| Formula | Space group | Case | Theory | Result |
|---|---|---|---|---|
| titanium bismuth selenide TiBiSe2 | P-6m2 | neutral Ti_Bi, 36-site supercell | GGA-PBEsol | electronic density of states near the Fermi level (within about 0.4 eV) 0.617 states/eV per atom; spin polarisation near the Fermi level 9.93 %; highest spin moment of any atom 0.840 μB |
| TiV2Ir intermetallic | F-43m | (110) facet, 4.3 Å thin film | GGA-PBEsol | theoretical band gap Eg 0.00 eV |
| hafnium platinum selenide Hf3PtSe8 | C2/m | 2D sheet, 1 layer thick | rVV10 | cleaving energy 0.39 J/m^2 |
| ordered Sn0.6Ge0.4 | Imma | - | GGA-PBEsol | electronic density of states near the Fermi level (within about 0.4 eV) 0.143 states/eV per atom; shear modulus (VRH average) 24.83 GPa; Hill-averaged Young's modulus 63.69 GPa; highest phonon frequency at q = 0 for the cell used in the calculation 227.2 1/cm; Poisson's ratio νH in the Hill approximation 0.282; calculated Vickers hardness (empirical relation) 3.749 GPa |